## alpha-cristobalite SiO2 (101) surface, single silanol coverage 4.9 /nm², reaction Co(CO)3(NO) → Co(CO)2(NO)* + CO (neutral ligand's displacement), surface supercell of 1.63 nm²
HSE06-D3(BJ)//r2SCAN+rVV10 results
remark: not checked against measurements; its electronic state is in doubt
reactant adsorption energy (negative if bound): -0.51 eV
energy of reaction between isolated reactants and isolated products: 0.57 eV
reaction energy from separated reactants to adsorbed products, before desorption: 0.40 eV
energy cost of desorbing the gaseous product from the surface: 0.17 eV

## β-Si3N4(0001) with 6.0 NH2 and 6.0 NH per nm², reaction N-SiI3* + NH3 → N-SiI2(NH2)* + HI (co-reactant's ligand exchange; following N-H* + SiI4 → N-SiI3* + HI; the grafted Si is bonded to one NH of the surface), 1.50 nm² cell
RPBE//r2SCAN+rVV10 results
remark: not checked against measurements
E_ads before reaction (negative = bound): 0.09 eV
E(separated products) − E(separated reactants): 0.11 eV
final-state energy with the by-product desorbed, referenced to the isolated reactants (best site found): -0.02 eV
reaction energy from isolated reactants to adsorbed products (before desorption): 0.14 eV
ΔE for desorption of the volatile product: -0.02 eV

## (2×1) dimer reconstruction of silicon (100) bearing one chemisorbed hydrogen atom on each dimer atom, reaction Si-H* + Al(OiPr)3 → Si-Al(OiPr)2* + iPrOH (ligand exchange on a hydrogen-ended surface), simulation cell of area 1.18 nm²
r2SCAN+rVV10 results
remark: not checked against measurements
E_ads before reaction (negative = bound): -0.78 eV
E(separated products) − E(separated reactants): 0.59 eV
reaction energy from isolated reactants to adsorbed products (before desorption): -0.74 eV
ΔE for desorption of the volatile product: 1.32 eV

## hydroxylated α-Al2O3(0001), with 15.3 bridging OH per nm², reaction O-H* + Ti(OMe)4 → O-Ti(OMe)3* + MeOH (first ligand exchange), 1.37 nm² cell
RPBE//r2SCAN+rVV10 results
remark: not checked against measurements
E_ads before reaction (negative = bound): 0.39 eV
E(separated products) − E(separated reactants): 0.69 eV
final-state energy with the by-product desorbed, referenced to the isolated reactants (best site found): 0.27 eV
reaction energy from isolated reactants to adsorbed products (before desorption): 0.48 eV
ΔE for desorption of the volatile product: 0.20 eV

## Au(111) clean surface, reaction SiH2Cl2 → SiH2Cl* + Cl* (dissociative adsorption), surface supercell of 1.16 nm²
rev-vdW-DF2//r2SCAN+rVV10 results
remark: not checked against measurements
reactant adsorption energy (negative if bound): -0.37 eV
ΔE_rxn from the separated reactants to the product: 0.12 eV

## Si0.5Ge0.5(100)-(2×1), with one H on each dimer atom, etch step Cl2(g) → Cl (on the site's neighbour Ge) + Cl (on the site's own Si), with the surface's Si-Ge parted (the first reaction of Cl2 near the Si-Si back bond of (*Ge)(*GeH)(*Si)SiH), at a site with one Si that starts bonded to H at 1.49, Si at 2.36, Ge at 2.40 and Ge at 2.45 Å, 1.22 nm² cell
rev-vdW-DF2//r2SCAN+rVV10 results
remark: not checked against measurements; one random arrangement of the alloy
E_ads of the reactant (negative if bound): -0.30 eV
reaction energy ΔEr (product relative to isolated reactants): -3.05 eV

## otherwise clean GaN(10-10) surface, reaction B(C2H5)3(g) + NH2* → NH(B(C2H5)2)* + C2H6(g) (exchange with a surface group; the two bonds swap partners) at a surface Ga atom, adjacent N-H group, surface supercell of 1.32 nm²
rev-vdW-DF2//r2SCAN+rVV10 results
remark: not checked against measurements
reactant adsorption energy (negative if bound): -1.54 eV
energy of reaction between isolated reactants and isolated products: -1.53 eV
reaction energy from separated reactants to adsorbed products, before desorption: -1.89 eV
energy cost of desorbing the gaseous product from the surface: 0.36 eV

## clean GaAs(110) (ε∥ = −1.5%), reaction PH3(g) → PH2* + H* (dissociative adsorption; PH2 goes to the Ga atom and H to the As atom) at two bonded surface atoms (bare Ga and bare As), surface supercell of 1.31 nm²
ωB97M-V//r2SCAN+rVV10 results
remark: not checked against measurements
reactant adsorption energy (negative if bound): -0.77 eV
ΔE_rxn from the separated reactants to the product: -0.50 eV

## (100) facet of LiF, ligand transfer F* + HfCl4 → Cl* + HfFCl3, which hands Cl to a top Li atom (originally bonded to 5 F), cell area 1.18 nm²
RPBE//r2SCAN+rVV10 results
remark: not checked against measurements
reactant adsorption energy before reaction (negative means binding): 0.03 eV
E_rxn, isolated reactants to isolated products: 0.21 eV

## hydrogen-passivated (2×1) reconstruction of the germanium (001) surface, outside the reaction site, reaction Si2H6(g) → SiH3* + SiH3* (dissociative adsorption; SiH3 goes to the Ge atom and SiH3 to the Ga atom) at the two atoms of one dimer (bare Ge and bare Ga), surface supercell of 2.56 nm²
HSE06-D3(BJ)//r2SCAN+rVV10 results
remark: not checked against measurements
reactant adsorption energy (negative if bound): -0.59 eV

## (001) facet of SnF4, ligand transfer F* + Ga(CH3)3 → CH3* + GaF(CH3)2, which hands CH3 to a top Sn atom (originally bonded to 6 F), cell area 1.65 nm²
r2SCAN+rVV10 results
remark: not checked against measurements; its electronic state is in doubt
reactant adsorption energy before reaction (negative means binding): -0.56 eV

## 2×1 reconstruction of the clean Ge(001) surface, reaction GeH3SiH3(g) → GeH2SiH3* + H* (dissociative adsorption) at the two atoms of one dimer (bare Ge and bare Ge), surface supercell of 2.56 nm²
r2SCAN+rVV10 results
remark: not checked against measurements
reactant adsorption energy (negative if bound): -0.61 eV
ΔE_rxn from the separated reactants to the product: -1.92 eV

## bare TiO2 anatase (101), reaction SiH3(NiPr2) → SiH3* + NiPr2* (dissociative adsorption), simulation cell of area 1.16 nm²
rev-vdW-DF2//r2SCAN+rVV10 results
remark: not checked against measurements
E_ads before reaction (negative = bound): -0.74 eV
ΔE_rxn (separated reactants → product): -0.83 eV
reaction energy referenced to the separated reactants, for the most favourable site found: -0.91 eV

## (10-10) surface of fluorinated wurtzite-type ZnO, 11.9 F atoms/nm², ligand transfer F* + Zn(acac)2 → acac* + ZnF(acac), which hands acac to a top Zn atom (originally bonded to 4 F and 1 O), cell area 1.34 nm²
HSE06-D3(BJ)//r2SCAN+rVV10 results
remark: not checked against measurements; the surface is metastable, as it has a lower form
reactant adsorption energy before reaction (negative means binding): -1.50 eV
E_rxn, isolated reactants to isolated products: 0.14 eV
reaction energy from the separated reactants to the adsorbed products, before desorption: -1.64 eV
desorption energy of the gaseous reaction product: 1.78 eV
energy of reaction from isolated reactants to desorbed products, with the surface in its most stable structure found: -0.08 eV

## 2 × 1 H-covered (001) surface of cubic 3C-SiC, reaction SiH2Cl2(g) + H* → SiH2Cl* + HCl(g) (exchange with a surface group; the two bonds swap partners) at a surface Si atom, surface supercell of 1.52 nm²
HSE06-D3(BJ)//r2SCAN+rVV10 results
remark: not checked against measurements
reactant adsorption energy (negative if bound): -0.44 eV
energy of reaction between isolated reactants and isolated products: 0.58 eV
reaction energy from separated reactants to adsorbed products, before desorption: 0.47 eV
energy cost of desorbing the gaseous product from the surface: 0.10 eV

## hydroxylated monoclinic HfO2(-111) with 2.3 terminal and 2.3 bridging OH/nm², reaction O-Hf(NEtMe)3* + O → O-HfO(NEtMe)2* + NEtMe (ligand's substitution by a radical; following O-H* + Hf(NEtMe)4 → O-Hf(NEtMe)3* + HNEtMe; the grafted Hf is bonded to two O of the surface), surface supercell of 1.31 nm²
HSE06-D3(BJ)//r2SCAN+rVV10 results
remark: not checked against measurements; an electron probably moves on adsorption; its electronic state is in doubt; the surface has already gained unpaired spins
reactant adsorption energy (negative if bound): -1.52 eV

## fluorinated bixbyite Y2O3(111), with 3.1 F per nm², ligand transfer F* + Al(CH3)3 → CH3* + AlF(CH3)2, which hands CH3 to a top Y atom (originally bonded to 3 O and 3 F), 1.94 nm² cell
ωB97M-V//r2SCAN+rVV10 results
remark: not checked against measurements; the reagent may bind far more strongly at the surface's O
reactant adsorption energy before reaction (negative means binding): -1.76 eV

## AlN(10-10) with every surface Al capped by one NH2 and every surface N by one H, reaction N-H* + AlH3(NEtMe2) → N-AlH2(NEtMe2)* + H2 (first ligand exchange), simulation cell of area 0.93 nm²
RPBE//r2SCAN+rVV10 results
remark: not checked against measurements
E_ads before reaction (negative = bound): 0.00 eV
E(separated products) − E(separated reactants): -0.10 eV
reaction energy from isolated reactants to adsorbed products (before desorption): 0.12 eV
ΔE for desorption of the volatile product: -0.22 eV